DFT results

B2GP-PLYP-D3(BJ)//ωB97X-D3(BJ) run on the gas-phase dissociative ionization e⁻ + MoCp(OMe) → MoCp + OCH3⁺ (rearranged) + 2 e⁻ (remark: not checked against measurements) finished: minimum energy thermochemically required for the reaction at 0 K = 12.31 eV
B2GP-PLYP-D3(BJ)//ωB97X-D3(BJ) run on e + IrOCl → Cl + IrO+ + 2e (dissociative ionization, gas phase) (remark: not checked against measurements) finished: minimum energy thermochemically required for the reaction at 0 K = 13.72 eV
r²SCAN+rVV10 run on fluorinated rutile SnO2 (110) facet with 9.3 × 10¹⁴ F atoms/cm², reaction Sn(hfac)4* → Sn vacancy + Sn(hfac)4(g) at a top Sn atom (originally bonded to 5 O and 1 F), 1.29 nm^2 surface supercell (remark: not checked against measurements; a state may be metastable; crowded by its periodic images; sensitive to the slab's thickness; the last uptake includes an O atom's return to its site) finished: desorption energy of the volatile etch product = 1.99 eV
r²SCAN run on alpha-quartz SiO2, (Ge_Si + F_O) complex, q = 0, point group C1 finished: F–Si bond length at the defect = 1.574 Å, net μ_spin = 1 μB
rev-vdW-DF2 run on CH3C(CH)OH adsorbed on Ir(111) (remark: some starts fell apart, so it may be short-lived) finished: q_ads (Bader) = -0.19 e, ΔWF on adsorption, 1.03 nm² per adsorbate = -0.96 eV, highest harmonic vibrational frequency of the adsorbate = 3473 cm-1
HSE06 run on an O vacancy near the interface of monoclinic ZrO2(001) on amorphous SiO2, 1.5 Å into the monoclinic ZrO2 from interface 1, at a site bonded to 3 Zr (remark: one site in one model; this method missed its lab check) finished: isotropic HFCC (91Zr) of the atom with the largest spin population, charge state -1 = 61.8 MHz
ωB97M-V//ωB97X-D3(BJ) run on gaseous AlF3(NCMe), name: (acetonitrile)trifluoroaluminium (remark: not checked against measurements) finished: EA (adiabatic) = 0.93 eV, VDE (anion) = 2.60 eV
CCSD(T)//ωB97X-D3(BJ) run on e + POCl → O + PCl+ + 2e (dissociative ionization, gas phase) (remark: not checked against measurements) finished: minimum energy thermochemically required for the reaction at 0 K = 15.67 eV
optB88-vdW//r²SCAN+rVV10 run on clean Ru(0001) surface, HfI4 adsorbed on a full inhibitor layer of butanethiol (bound by BuSH → C4H9S* + ½ H2; 5.7 per nm²), simulation cell cross-section 1.57 nm² (remark: not checked against measurements) finished: molecular adsorption energy (negative if bound) = -0.61 eV
PBE0-D3(BJ)//ωB97X-D3(BJ) run on dissociation of an isolated SiOF(OH) molecule into SiF(OH) and O⁻ upon capture of a free electron (remark: not checked against measurements) finished: minimum energy thermochemically required for the reaction at 0 K = 3.99 eV
transition-state theory on optB88-vdW//r²SCAN+rVV10 run on clean W(110) surface, Mo(C6H6)2 adsorbed on a full inhibitor layer of butanethiol (bound by BuSH → C4H9* + S* + ½ H2; 2.7 per nm²), simulation cell cross-section 1.48 nm² (remark: not checked against measurements; a structure isn't fully relaxed; with estimated vibrations) finished: Arrhenius E_des for intact molecular desorption at 250 °C = 0.82 eV, 150 °C rate constant for desorption as the intact molecule, as log10(k/s⁻¹) = 6.7, 250 °C rate constant for desorption as the intact molecule, as log10(k/s⁻¹) = 8.6, 350 °C rate constant for desorption as the intact molecule, as log10(k/s⁻¹) = 9.8
ωB97M-V/C-PCM//B3LYP-D4 with no outer waters run on the aqueous equilibrium [Ru(H2O)6]³⁺ + C4H13N3 ⇌ [Ru(C4H13N3)(H2O)3]³⁺ + 3 H2O, ligand, in any protonation state: diethylenetriamine (remark: the same calculation in ωB97M-V/SMD missed its lab check) finished: lg K for complex formation at 25 °C = 50.5
transition-state theory on r²SCAN+rVV10 (no better than guessing on published processes) run on bare Cu(111) as against amorphous SiO2 with 4.1 × 10¹⁴ OH/cm², initial uptake of trimethylaluminium after the inhibitor butanethiol (100 Pa; a full layer wherever it stays), 10 Pa precursor partial pressure (remark: this method missed its lab check on sticking probabilities; first steps on ideal surfaces, not a film's selectivity; one patch of a glass that a learned potential made; the limits are for a further step that takes 1 s or no time; the slab has a lower form; this approach missed its lab check on selectivity; uptake on Cu(111) is rough) finished: lower limit of log10 of the uptake-rate ratio Cu(111)/SiO2 at 150 °C = -39.2, lower limit of log10 of the uptake-rate ratio Cu(111)/SiO2 at 250 °C = -32.6, upper limit of the common logarithm of the uptake rate on Cu(111) divided by that on SiO2, 150 °C = -33.3, upper limit of the common logarithm of the uptake rate on Cu(111) divided by that on SiO2, 250 °C = -27.8
HSE06 on r²SCAN geometries run on amorphous 2:3:1 indium-gallium-zinc oxide, O atom (bonded to 1 In and 2 Ga at 1.85 to 2.09 Å), defect-free quenched configuration #2 (remark: such values missed their lab check; a learned potential made the glass) finished: ¹⁷O quadrupole coupling constant (C_Q) = 5.24 MHz
r²SCAN+rVV10 on rescaled rev-vdW-DF2 geometries run on Ti in place of one N atom in the top plane of the N-terminated ε-TaN(10-11) surface, Ti does not stay on-site when relaxed (remark: the same calculation in rev-vdW-DF2 missed its lab check on pure metals; magnetic, but relaxed without spin; reference state: metastable, as a structure with a displaced host atom lies over 1 eV lower) finished: segregation energy relative to the equivalent site 4.8 Å below the surface (negative if this site is favored) = -6.09 eV
detailed balance with unit sticking on RPBE//rev-vdW-DF2 run on CO adsorbed on the (111) facet of CoSi2 with Si as the terminating layer (remark: the same calculation in rev-vdW-DF2 missed its lab check on binding energies) finished: log10 of the rate constant for desorption in s⁻¹ at 200 °C = 4.4, log10 of the rate constant for desorption in s⁻¹ at 300 °C = 6.4, log10 of the rate constant for desorption in s⁻¹ at 400 °C = 7.7
PBEsol run on clean AlAs(110), band of the antisymmetric deformation of CH3 bonded to C (6 modes per cell) at the reacting site after the step AsH2C(CH3)3(g) → AsHC(CH3)3* + H* (at two bonded surface atoms (bare Al and bare As)), 1.4 nm² cell (remark: not checked against measurements; the product may have lower forms; rough, from few k-points) finished: infrared intensity per cell, sum of the two in-plane polarizations = 30 km/mol
HSE06 run on diamond-cubic Ge [No. 227], point defect Ru_i, minimum-energy geometry along the jump path (remark: the same calculation in r2SCAN missed its lab check) finished: relaxation volume ΔV_rel of the 0 charge state = 7.7 Å^3
r²SCAN run on Al,Ge-codoped polar orthorhombic (Pca2_1) ZrO2 with Al on 6.25% and Ge on 3.12% of the cation sites and compensating vacancies on 1.56% of the O sites, unstressed, one Zr29Al2GeO63 special quasi-random structure, single-domain, long axis labelled 1, positive 3 along the polarization relative to the fluorite parent phase (remark: not checked against measurements; the polar phase is strongly distorted) finished: piezoelectric stress coefficient e33 = -1.22 C m⁻², piezoelectric stress coefficient e31 = -1.30 C m⁻², piezoelectric stress coefficient e32 = -1.81 C m⁻², piezoelectric stress coefficient e15 = -0.19 C m⁻², piezoelectric stress coefficient e24 = 1.05 C m⁻²
r²SCAN on HSE06 geometries run on beta-Si3N4, point defect Cr_Si, charge -2, spin 2, about Cs symmetry, nucleus: Si with 4 N at 1.66 to 1.75 Å, 3.11 Å from the atom with the most spin, mean of 2 alike finished: net unpaired spin inside the atomic Voronoi polyhedron = 0.018 electrons
scalar-relativistic LDA run on Ne + Zr system (two neutral atoms in free space), classical trajectories on the repulsive branch of the lowest potential curve found, at the stated c.m. energy (remark: not checked against measurements) finished: momentum-transfer cross section at 100 eV = 3.04 Å², momentum-transfer cross section at 300 eV = 1.76 Å², momentum-transfer cross section at 1000 eV = 0.892 Å², momentum-transfer cross section at 3000 eV = 0.406 Å²
HSE06 (relaxed in HSE06) + transition-state theory with r²SCAN prefactors run on interstitial H in non-crystalline Ga-Zn oxide of metal ratio Ga:Zn = 2:1, number of atoms: 168, sample index: 7 (remark: a learned potential made the glass; the activation energy is too high, to judge by measurements) finished: log10 of the effective defect diffusivity in cm²/s at 100 °C, Fermi level at the conduction band minimum, including trapping at charge -1 = -17.1, log10 of the effective defect diffusivity in cm²/s at 200 °C, Fermi level at the conduction band minimum, including trapping at charge -1 = -13.9, log10 of the effective defect diffusivity in cm²/s at 300 °C, Fermi level at the conduction band minimum, including trapping at charge -1 = -11.8, log10 of the effective defect diffusivity in cm²/s at 400 °C, Fermi level at the conduction band minimum, including trapping at charge -1 = -10.2
DD-RSH-CAM run on α-Al2O3 [R-3c], Y on Al's site finished: minimum stable charge state = -2 e
ωB97M-V/SMD//B3LYP-D4 run on cleavage of the Ge–Si bond by aqueous OH⁻ in the Ge(SiH3)2(OH)-SiH3 cluster model of SiGe, with 3 extra water molecules treated explicitly, 1 mol L⁻¹ etchant, direct pathway involving no adduct (remark: this method missed its lab check; the change with temperature is unreliable; ωB97M-V's barriers for Ge and SiGe are far above those from measured etch rates) finished: effective activation Gibbs energy at 80 °C (maximum rise above the lowest preceding minimum, reactants included) = 97.6 kJ/mol, log10(k_Eyring/s⁻¹) per bond at 80 °C with 1 mol/L etchant = -1.6
r²SCAN-D4/SMD//B3LYP-D4 with no outer waters run on aqueous complexation reaction [In(H2O)6]³⁺ + S2O3²⁻ = [In(S2O3)(H2O)5]⁺ + H2O, ligand, in any protonation state: thiosulfate (remark: the same calculation in ωB97M-V/SMD missed its lab check; the method's mean absolute error on like measurements is 8.8 log units) finished: lg K for complex formation at 25 °C = 20.7
r²SCAN+rVV10 run on NiCl2 (10-14) surface, reaction Ni* + PEt3(g) → Ni(PEt3)* at a top Ni atom (originally bonded to 5 Cl), 1.44 nm^2 surface supercell (remark: not checked against measurements) finished: ΔE of ligand uptake = -1.84 eV
RPBE//r²SCAN+rVV10 run on monoclinic HfO2(-111) chlorinated to 2.3 terminal and 6.9 bridging Cl per square nanometre, etch step *HfCl2 + *O + HF(g) + H2O(g) → *HfCl2-F + *O-H + H2O(g) (HF splitting its H-F bond over HfCl2 and O, with H2O as the proton's relay), at a site where one Hf atom starts bonded to O at 1.98, O at 2.03, O at 2.06, O at 2.17, O at 2.31, Cl at 2.42, Cl at 2.73 Å, 1.31 nm² cell (remark: not checked against measurements; a barrierless path may exist; a higher saddle may lie on the way; includes the strain of a crowded layer) finished: activation energy from the adsorbed state = 2.11 eV, E_TS − E_separated reactants = 1.85 eV, reverse barrier height referenced to the adsorbed products = 0.10 eV
transition-state theory on optB88-vdW//r²SCAN+rVV10 run on amorphous Si2N2O with 1.7 NH2, 3.4 OH and 3.4 NH per nm², reaction O-H* + MoCl5 → O-MoCl4* + HCl at a full inhibitor layer of (dimethylamino)trimethylsilane (bound by SiMe3(NMe2) + H* → SiC3H9* + C2H7N; 2.5 per nm²), less one molecule per cell,, 1.18 nm² cell, gas at 10 Pa (remark: not checked against measurements; its edge-sharing tetrahedra may be unusually reactive; one patch of a glass that a learned potential made; the slab has a lower form; with estimated vibrations) finished: activation energy from the local Arrhenius slope for gaseous product desorption at 400 °C = 0.35 eV, log10[k_des(product) (s⁻¹)] at 400 °C = 10.2
HSE06 run on C [No. 227], point defect Fe_i, charge state -1, 1 unpaired electron (remark: rough, as its spin state depends on the k-points) finished: minimum principal value of the onsite force-constant tensor Φ_ii of the iron atom = 38.2 eV/Å², Fe self-force constant in the principal direction of intermediate stiffness = 58.2 eV/Å², on-site force constant of Fe along the stiffest direction = 81.5 eV/Å²
r²SCAN+rVV10 run on otherwise passivated Si(001)-(2×1):Cl surface, reaction PCl3(g) → PCl2* + Cl* (dissociative adsorption) at the two atoms of one dimer (bare Si and bare Si), slab area 2.36 nm² per cell finished: out-of-plane dipole moment change per cell from the starting surface to the transition state (outward positive) = 0.21 e Å, Hirshfeld charge Q_Hirsh (reacting P, TS) = 0.27 e, Hirshfeld charge Q_Hirsh (reacting Cl, TS) = 0.02 e, change in the cell's outward dipole (with the products adsorbed, from the surface before the step) = -0.04 e Å
rev-vdW-DF2 run on bare Pt(111) surface, ordered monolayer of the thiol C4H10S (R-SH → RS* + ½ H2, R = butyl), grafting density 3.75 molecules/nm², 1 per simulation cell finished: no. of gauche bonds in tails = 0 per cell, average number of bonds to the surface = 3 per molecule, mean bonding distance between sulfur in the molecule and platinum in the surface = 2.51 Å
rev-vdW-DF2//PBE0-D3(BJ) run on gas-phase reaction AlH(CH3)I → Al(CH3) + HI (remark: the same calculation in ωB97M-V missed its lab check on main-group barriers; the saddle lies below the separated products) finished: activation enthalpy of an individual reaction step at 298 K = 207.5 kJ/mol